Computed values

formula; space group; case; method; calculated smallest direct gap [eV]
Al2PSb; R3m; (11-20) surface, 8.3 Å film; DFT-PBE; 1.265